Formula  System  Functional  Remark  Result
clean W(110) surface  reaction HfCpCl3 → C5H4Cl3Hf* + H* (by C-H scission; HfCpCl3 = trichloro(cyclopentadienyl)hafnium) at a full inhibitor layer of aniline (bound by aniline → C6H6N* + ½ H2; 2.7 per nm²), A = 1.48 nm², P = 10 Pa  transition-state theory on rev-vdW-DF2//r2SCAN+rVV10  not checked against measurements; with estimated vibrations  Arrhenius activation energy of the reaction from the adsorbed state (250 °C) 1.41 eV; log10 of the rate constant of the reaction from the adsorbed state in s⁻¹ (250 °C) -1.4; log10 of the reverse rate constant in s⁻¹ (250 °C) 5.9; log10 of the reaction probability per collision (250 °C) -13.9
amorphous SiO₂ surface with an OH density of 4.1 nm⁻²  reaction O-H* + Cu(dmap)2 → O-Cu(dmap)* + Hdmap (Cu(dmap)2 = bis(1-dimethylamino-2-propoxo)copper) at a full inhibitor layer of (dimethylamino)trimethylsilane (bound by SiMe3(NMe2) + H* → SiC3H9* + C2H7N; 2.8 per nm²), less one molecule per cell,, A = 1.45 nm², P = 10 Pa  transition-state theory on r2SCAN+rVV10  not checked against measurements; an unconfirmed saddle; one patch of a glass that a learned potential made; the slab has a lower form; with estimated vibrations  Arrhenius activation energy of the reaction from the adsorbed state (250 °C) 0.86 eV; log10 of the prefactor of the reaction from the adsorbed state in s⁻¹ (250 °C) 11.9; log10 of the rate constant of the reaction from the adsorbed state in s⁻¹ (250 °C) 3.7; log10 of the reaction probability per collision (250 °C) -5.8
Si₀.₅Ge₀.₅(100)-(2×1):H (1 H per dimer atom)  reaction Ge-H* + MoCl5 → Ge-MoCl4* + HCl, A = 1.22 nm², P = 10 Pa  transition-state theory on HSE06-D3(BJ)//r2SCAN+rVV10  r2SCAN+rVV10 missed its lab check on sticking probabilities; one random arrangement of the alloy  Arrhenius activation energy of the reaction from the adsorbed state (250 °C) 0.45 eV; log10 of the rate constant of the reaction from the adsorbed state in s⁻¹ (250 °C) 8.1; log10 of the reverse rate constant in s⁻¹ (250 °C) 7.1; log10 of the reaction probability per collision (250 °C) -0.1
amorphous HfO2 with 6.7 OH per nm²  reaction [C6H6N]* + HfCp(OMe)3 → OMe* + [C6H6N]Hf(C5H5)(OMe)2 (HfCp(OMe)3 = (cyclopentadienyl)trimethoxohafnium) at a full inhibitor layer of aniline (bound by aniline + OH* → C6H6N* + H2O; 4.2 per nm²), 1.19 nm² cell, gas at 10 Pa  transition-state theory on optB88-vdW//r2SCAN+rVV10  not checked against measurements; one patch of a glass that a learned potential made; with estimated vibrations  Arrhenius activation energy of the reaction from the adsorbed state (250 °C) 1.58 eV; log10 of the rate constant of the reaction from the adsorbed state in s⁻¹ (250 °C) -7.8; log10 of the reverse rate constant in s⁻¹ (250 °C) -3.5; log10 of the reaction probability per collision (250 °C) -19.0
bare TiN(100)  reaction Ru(tmm)(CO)3 → Ru(tmm)(CO)2* + CO* (Ru(tmm)(CO)3 = tricarbonyl(trimethylenemethane)ruthenium) at a full inhibitor layer of phenol (bound by phenol → C6H5O* + ½ H2; 5.6 per nm²), 1.78 nm² cell, gas at 10 Pa  transition-state theory on optB88-vdW//r2SCAN+rVV10  not checked against measurements; a surface atom is drawn up, over an unknown barrier; from a constrained structure, not a true saddle; with estimated vibrations  Arrhenius activation energy of the reaction from the adsorbed state (250 °C) 5.99 eV; log10 of the rate constant of the reaction from the adsorbed state in s⁻¹ (250 °C) -46.4; log10 of the reaction probability per collision (250 °C) -59.9
bare Cu(100)  reaction HfCp(NMe2)3 → Hf(NMe2)3* + C5H5* (HfCp(NMe2)3 = (cyclopentadienyl)tris(dimethylamido)hafnium), 1.01 nm² cell, gas at 10 Pa  transition-state theory on optB88-vdW//r2SCAN+rVV10  r2SCAN+rVV10 missed its lab check on sticking probabilities; a higher saddle may lie on the way; crowded by its periodic images; the adsorbed molecule has a nearly broken bond; with estimated vibrations  Arrhenius activation energy of the reaction from the adsorbed state (250 °C) 0.79 eV; log10 of the rate constant of the reaction from the adsorbed state in s⁻¹ (250 °C) 3.2; log10 of the forward rate per site in s⁻¹, ignoring the reverse reaction (250 °C) 0.7
a-Si₂N₂O with NH₂, OH and NH surface densities of 1.7, 3.4 and 3.4 nm⁻²  reaction O-H* + Hf(OtBu)4 → O-Hf(OtBu)3* + tBuOH (Hf(OtBu)4 = tetrakis(tert-butoxo)hafnium), A = 1.18 nm², P = 10 Pa  transition-state theory on optB88-vdW//r2SCAN+rVV10  r2SCAN+rVV10 missed its lab check on sticking probabilities; a lower, reacted state exists; crowded by its periodic images; its edge-sharing tetrahedra may be unusually reactive; one patch of a glass that a learned potential made; the slab has a lower form  Arrhenius activation energy of the reaction from the adsorbed state (250 °C) 0.26 eV; log10 of the rate constant of the reaction from the adsorbed state in s⁻¹ (250 °C) 10.2; log10 of the reverse rate constant in s⁻¹ (250 °C) 11.6; log10 of the reaction probability per collision (250 °C) 0.0
amorphous Si₃N₄ with surface densities of 4.3 NH₂ and 4.3 NH per nm²  reaction N-H* + Ru(EtCp)2 → N-Ru(EtCp)* + EtCpH (Ru(EtCp)2 = bis(ethylcyclopentadienyl)ruthenium) at a full inhibitor layer of (3-aminopropyl)triethoxysilane (bound by APTES → SiC9H22NO3* + H*; 1.7 per nm²), A = 1.16 nm², P = 10 Pa  transition-state theory on rev-vdW-DF2//r2SCAN+rVV10  not checked against measurements; an unconfirmed saddle; its edge-sharing tetrahedra may be unusually reactive; one patch of a glass that a learned potential made; the reference layer relaxed to a lower form; the slab has a lower form; with estimated vibrations  Arrhenius activation energy of the reaction from the adsorbed state (250 °C) 2.63 eV; log10 of the rate constant of the reaction from the adsorbed state in s⁻¹ (250 °C) -12.4; log10 of the reverse rate constant in s⁻¹ (250 °C) 11.1; log10 of the reaction probability per collision (250 °C) -24.2
amorphous Al₂O₃ surface with an OH density of 7.2 nm⁻²  reaction C5H7O2* + H2O → Hacac + OH* at a full inhibitor layer of acetylacetone (enol) (bound by Hacac + OH* → C5H7O2* + H2O; 3.6 per nm²), A = 1.11 nm², P = 10 Pa  transition-state theory on HSE06-D3(BJ)//r2SCAN+rVV10  r2SCAN+rVV10 missed its lab check on layers' densities and losses; one patch of a glass that a learned potential made; the slab has a lower form; the top comes before the co-reactant splits  Arrhenius activation energy of the reaction from the adsorbed state (250 °C) 1.35 eV; log10 of the rate constant of the reaction from the adsorbed state in s⁻¹ (250 °C) 0.4; log10 of the reverse rate constant in s⁻¹ (250 °C) 12.9; log10 of the reaction probability per collision (250 °C) -9.1
clean Ru(0001) surface  reaction Ru(tmm)(CO)3 → Ru(tmm)(CO)2* + CO* (Ru(tmm)(CO)3 = tricarbonyl(trimethylenemethane)ruthenium) at a full inhibitor layer of (dimethylamino)dimethyl(octyl)silane (bound by SiMe2(nOct)(NMe2) → SiC12H28N* + ½ H2; 1.9 per nm²), A = 1.57 nm², P = 10 Pa  transition-state theory on rev-vdW-DF2//r2SCAN+rVV10  not checked against measurements; from a constrained structure, not a true saddle; the rate leaves out the wait in a deeper state, so may be far too fast; the top may be a constrained point on the way into the layer; with estimated vibrations  Arrhenius activation energy of the reaction from the adsorbed state (250 °C) 0.61 eV; log10 of the rate constant of the reaction from the adsorbed state in s⁻¹ (250 °C) 6.2; log10 of the reverse rate constant in s⁻¹ (250 °C) -7.9; log10 of the reaction probability per collision (250 °C) -4.5
clean Mo(110) surface  reaction MoO2Cl2 → MoOCl2* + O* at a full inhibitor layer of butanethiol (bound by BuSH → C4H9S* + ½ H2; 5.9 per nm²), less one molecule per cell,, A = 1.54 nm², P = 10 Pa  transition-state theory on optB88-vdW//r2SCAN+rVV10  not checked against measurements; from a constrained structure, not a true saddle; its electronic state is in doubt; the adsorbed precursor is ionized, so this holds only at about one per cell; the top may be a constrained point on the way into the layer; with estimated vibrations  Arrhenius activation energy of the reaction from the adsorbed state (400 °C) 0.18 eV; log10 of the rate constant of the reaction from the adsorbed state in s⁻¹ (400 °C) 10.9
wurtzite CoO(0001) with 5.7 bridging OH per nm² (a model of cobalt's native oxide)  reaction Hf(NO3)4 → Hf(NO3)3* + NO3*, 1.40 nm² cell, gas at 10 Pa  transition-state theory on optB88-vdW//r2SCAN+rVV10  r2SCAN+rVV10 missed its lab check on sticking probabilities; a lower path may exist; includes a rearrangement of the surface; the adsorbed molecule has a nearly broken bond; this method nearly closes the oxide's gap  Arrhenius activation energy of the reaction from the adsorbed state (250 °C) 0.83 eV; log10 of the rate constant of the reaction from the adsorbed state in s⁻¹ (250 °C) 3.3; log10 of the forward rate per site in s⁻¹, ignoring the reverse reaction (250 °C) 3.2